First-principles data

Crystal & Space group & Case & Theory & Remark & Result \\
\hline
C$_3$NH$_5$Br & P$\bar{1}$, no. 2 & two-dimensional crystal, 2 layers & HSE06+D3 & - & computed smallest direct gap 4.951 eV \\
BaMg$_2$Bi$_2$ & I4/mmm, no. 139 & - & hybrid DFT (HSE06) & - & computed smallest direct gap 0.862 eV \\
bridgmanite (MgSiO$_3$) & - & substitutional H impurity at the O site (4-fold site), 1 in 24 & hybrid DFT (HSE06) & - & lattice constant a 4.934 Å; lattice constant b 6.952 Å; lattice constant c 4.762 Å; mean distance from the doped site to its 4 nearest neighbours 1.968 Å; change in volume per atom 1.040 % \\
NbFeIrAl & F$\bar{4}$3m, no. 216 & (110) slab, 4.3 Å film & PET-OMat-S (machine-learned potential) & - & surface energy 2.01 J/m² \\
LiN$_3$ & R$\bar{3}$m, no. 166 & (11$\bar{2}$0) slab, 9.7 Å film & TM & - & ionization energy 5.87 eV \\
zeta-Ti$_4$N$_3$ & - & (11$\bar{2}$0) slab, 4.5 Å film & hybrid DFT (HSE06) & doubtful: it includes the strain energy of another functional's geometry & surface energy 2.78 J/m² \\
TlCdF$_2$Br & P4mm, no. 99 & two-dimensional crystal, 1 layer & DFT (LDA) & doubtful & ionization energy 3.09 eV \\
YHBrI & P6$_3$mc, no. 186 & - & rVV10 & - & formation energy -1.62 eV per atom \\
CrRu$_5$Al$_4$ & P4/mmm, no. 123 & (110) slab, 6.3 Å film & DFT-PBEsol & doubtful: the cells may be in different spin or electronic states, so their differences needn't come from the stated change & density of states within about 0.2 eV of the Fermi level 1.073 states/eV per atom \\
ordered Hf$_{0.75}$Ti$_{0.25}$P & - & (11$\bar{2}$0)-oriented film, about 7 Å thick & DFT (r2SCAN) & - & work function 4.07 eV \\
Cd$_2$Hg$_2$ZnS$_5$ & Cm, no. 8 & (010) slab, 6.1 Å film & optB88-vdW & - & electron affinity 4.39 eV \\
Ca$_2$In$_2$Bi$_3$ & - & (001)-oriented film, about 10 Å thick ({0001} on the underlying hexagonal axes), with Tl for the outermost In & hybrid DFT (HSE06) & - & density of states within about 0.2 eV of the Fermi level 0.315 states/eV per atom \\